At the DFT-PBEsol level, the tetragonal (P42/nmc) phase of ZrO₂ doped with Mg on 3.12% of cation sites, with 1.56% of the O sites vacant for charge compensation (coherent with the (111) plane of the polar phase at +3% biaxial strain, in its own most stable orientation, one SQS supercell (Zr₃₁MgO₆₃)) (remark: not checked against measurements; the tetragonal cell is distorted, and is tetragonal only on average) shows a shortest axis of the pseudocubic unit cell of 5.110 angstrom, a median of the three pseudocubic lattice parameters of 5.132 angstrom and a length of the longest pseudocubic cell edge of 5.234 angstrom. At the DFT (LDA) level, monoclinic (P21/c) HfO2 with La on 6.25% of the cation sites and F on 3.12% of the anion sites (stress-free, one quasi-random Hf30La2O62F2 cell) (remark: not checked against measurements) shows a shortest axis of the pseudocubic unit cell of 5.105 angstrom, a median of the three pseudocubic lattice parameters of 5.171 angstrom and a length of the longest pseudocubic cell edge of 5.250 angstrom. According to DFT-PBEsol, monoclinic (P21/c) ZrO2 with Lu on 6.25% of the cation sites and compensating vacancies on 1.56% of the O sites (clamped to the polar phase's (001) plane at -2% biaxial strain, in its own lowest orientation, one quasi-random Zr30Lu2O63 cell) (remark: not checked against measurements) has a shortest axis of the pseudocubic unit cell of 4.960 angstrom, a median of the three pseudocubic lattice parameters of 5.155 angstrom and a length of the longest pseudocubic cell edge of 5.383 angstrom. At the DFT-r2SCAN level, oxygen-deficient ferroelectric o-phase HfO₂ (Pca2_1), uncompensated, O-site vacancy fraction 1.56% (epitaxially matched to polar-phase (001) at +2% in-plane biaxial strain, oriented to minimize its own energy, Hf₃₂O₆₃ cell) (remark: not checked against measurements) shows a shortest axis of the pseudocubic unit cell of 4.972 angstrom, a median of the three pseudocubic lattice parameters of 5.130 angstrom and a length of the longest pseudocubic cell edge of 5.349 angstrom. At the DFT (LDA) level, polar orthorhombic (Pca21) HfO2 with Si on 6.25% of the cation sites (clamped to the polar phase's (001) plane at +1% biaxial strain, in its own lowest orientation, one quasi-random Hf30Si2O64 cell) (remark: not checked against measurements) shows a shortest axis of the pseudocubic unit cell of 4.919 angstrom, a median of the three pseudocubic lattice parameters of 4.998 angstrom and a length of the longest pseudocubic cell edge of 5.259 angstrom. According to DFT-PBEsol, P21/c-phase ZrO₂ doped with germanium (3.12% of cations) and containing uncompensated oxygen vacancies (1.56% of oxygen sites) (stress-free, Zr₃₁GeO₆₃ SQS supercell, one configuration) (remark: not checked against measurements) has a shortest axis of the pseudocubic unit cell of 5.125 angstrom, a median of the three pseudocubic lattice parameters of 5.218 angstrom and a length of the longest pseudocubic cell edge of 5.300 angstrom. At the DFT-r2SCAN level, tetragonal (P42/nmc) HfO2 with Gd on 6.25% of the cation sites and compensating vacancies on 1.56% of the O sites (clamped to the polar phase's (111) plane at -3% biaxial strain, in its own lowest orientation, one quasi-random Hf30Gd2O63 cell) (remark: not checked against measurements; the tetragonal cell is distorted, and is tetragonal only on average) shows a shortest axis of the pseudocubic unit cell of 5.127 angstrom, a median of the three pseudocubic lattice parameters of 5.149 angstrom and a length of the longest pseudocubic cell edge of 5.286 angstrom. According to DFT (LDA), ZrO₂ in the monoclinic P21/c structure, Y content 6.25% of cation sites, oxygen-vacancy content 1.56% compensating and 3.12% uncompensated, per oxygen site (stress-free, Zr₃₀Y₂O₆₁ SQS supercell, one configuration) (remark: not checked against measurements) has a shortest axis of the pseudocubic unit cell of 5.117 angstrom, a median of the three pseudocubic lattice parameters of 5.179 angstrom and a length of the longest pseudocubic cell edge of 5.251 angstrom. According to DFT-PBEsol, the tetragonal (P42/nmc) phase of HfO₂ doped with Fe on 18.8% of cation sites, with 4.69% of the O sites vacant for charge compensation (stress-free, Hf₂₆Fe₆O₆₁ SQS supercell, one configuration) (remark: not checked against measurements; the tetragonal cell is distorted, and is tetragonal only on average) has a shortest axis of the pseudocubic unit cell of 5.022 angstrom, a median of the three pseudocubic lattice parameters of 5.057 angstrom and a length of the longest pseudocubic cell edge of 5.113 angstrom. At the DFT-PBEsol level, antipolar o-ZrO₂ (Pbca) with Si substituted at 6.25% of the cation sites (coherent with the (111) plane of the polar phase at +3% biaxial strain, in its own most stable orientation, one SQS supercell (Zr₃₀Si₂O₆₄)) (remark: not checked against measurements) shows a shortest axis of the pseudocubic unit cell of 5.098 angstrom, a median of the three pseudocubic lattice parameters of 5.119 angstrom and a length of the longest pseudocubic cell edge of 5.280 angstrom. At the DFT-r2SCAN level, the antipolar Pbca phase of Hf₀.₅Zr₀.₅O₂ with Y substituted on 6.25% of the cation sites and 1.56% of the O sites vacant for charge compensation (stress-free, Hf₁₅Zr₁₅Y₂O₆₃ SQS supercell, one configuration) shows a shortest axis of the pseudocubic unit cell of 5.043 angstrom, a median of the three pseudocubic lattice parameters of 5.108 angstrom and a length of the longest pseudocubic cell edge of 5.262 angstrom. According to DFT (LDA), the P21/c monoclinic phase of Hf₀.₅Zr₀.₅O₂ with Al dopants at 6.25% of cation sites and charge-neutralizing O vacancies at 1.56% of sites (coherent with the (001) plane of the polar phase at +1% biaxial strain, in its own most stable orientation, one SQS supercell (Hf₁₅Zr₁₅Al₂O₆₃)) (remark: not checked against measurements) has a shortest axis of the pseudocubic unit cell of 5.027 angstrom, a median of the three pseudocubic lattice parameters of 5.112 angstrom and a length of the longest pseudocubic cell edge of 5.230 angstrom.